Computed values

r2SCAN predicts that the (311) surface of Pd5Pt5In2 (C2/m) has a surface formation energy of 1.46 J/m2. r2SCAN+D4 predicts that HfTe5 (#63) has an interlayer slip barrier per unit area of 2.78 meV Å⁻² and a sliding energy barrier (higher value if there are two interlayer gaps) of 2.78 meV Å⁻². r2SCAN with independent particles and HSE06's gap predicts that SrCsP (#129) (gap: HSE06, wavelength: 589, thickness: 500) has a difference in optical absorption threshold between polarizations of 0.44 eV, a linear absorption coefficient at a wavelength of 589 nm of 0.74 per μm, a theoretical maximum solar cell efficiency for a film 500 nm thick of 16.5 % and an ε_∞ (IPA) of 5.54. HSE06 predicts that CaF2 (Fm-3m) has a computed minimum direct band gap of 9.73 eV. As measured, it has a smallest direct gap of 11.7 eV (fluorite, single crystal, Γ15-Γ1 interband transition, above exciton peak, reflection spectra). r2SCAN+rVV10 gives Ba2TmCl7 (P21/c) a cell volume per atom of 27.2 Å³/atom. r2SCAN predicts that CrLu7Gd8O24 (#2) has a computed band gap of 3.04 eV. r2SCAN gives GaPtGe (#216) a volumetric mass density of 10.55 g cm⁻³, an energy relative to competing phases of -1 meV per atom, a cohesive energy per atom of 4.62 eV/atom and a density of states at the Fermi energy of 0.31 per eV per atom. r2SCAN+rVV10 gives HgAg12S6 (#148) a ΔE_f of -0.07 eV/atom. r2SCAN gives the (11-20) surface of MgTi3Co4 (R-3m) (remark: on (11−20), with the saddle 0.35 eV below the gas) an activation barrier E_a for dissociative adsorption of NH3(g) calculated with the r2SCAN functional of 0.00 eV. r2SCAN predicts that UCa3N4(100) (#139) has a surface formation energy of 0.85 J/m2. r2SCAN+rVV10 predicts that Al2Ca2O5(110) (#46) (remark: about 2.2 eV more on a face of like energy) has a semilocal EA of -0.13 eV and a VBM depth below vacuum (semi-local functional) of 4.16 eV. r2SCAN gives Ni2LuGe2 (#139) a cell volume per atom of 15.4 Å³/atom. a search for surface states (r2SCAN+rVV10) predicts that Sn2BeMgP4 (#82) (remark: may differ on a face or cut of like energy) has a surface band gap (semilocal DFT) of 0.90 eV. r2SCAN+rVV10 predicts that ordered Ga0.75Al0.25N (#6) has a ΔE_f of -0.95 eV/atom. r2SCAN, by a search for non-collinear orders predicts that SnMnCo2 (#225) has a net magnetisation with non-collinear spins allowed of 5.20 μB per formula unit. revTPSS gives SrLaGa4 (P6/mmm) a ΔE_f of -0.64 eV/atom.